We ran MS-PBEl on Cd3PbSe2Te2 (010) [Amm2] (film 10.1 angstroms in thickness) and found that its electron affinity is 3.5 eV.

We ran HSE06@PBE on a two-dimensional crystal of ordered In0.5Ga0.5Se [P3m1] (3 layers thick) (remark: doubtful) and found that its electron affinity is 4.2 eV.

When the (010) surface of Sc2BiSbO8 [Cmmm] (3.5 Å film) is calculated with r2SCAN+D3(BJ)-ATM, the electron affinity is 5.2 eV.

When a two-dimensional crystal of LiH2N [C2/c] (1L) is calculated with r2SCAN+D3(BJ), the electron affinity is 1.1 eV.